DFT results

According to PBE, a (0001) film of Co (about 10 Å thick, with Cu for the outermost Co) has a D(E) averaged from about 0.2 eV below to about 0.2 eV above E_F of 0.809 states/eV per atom, a spin polarization P close to the Fermi level of -59.11 % and a largest local magnetic moment (spin contribution) of 1.607 μ_B.
According to LDA, a sheet of SbTaSe4 (Cm) (2 layers) has a D(E) averaged from about 0.2 eV below to about 0.2 eV above E_F of 0.307 states/eV per atom.
At the WC level, h-Al₂Ti shows a D(E) averaged from about 0.2 eV below to about 0.2 eV above E_F of 0.430 states/eV per atom.
At the revPBE level, a (001) film of NbH (about 8 Å thick, with Br for the outermost H) shows a D(E) averaged from about 0.2 eV below to about 0.2 eV above E_F of 1.102 states/eV per atom.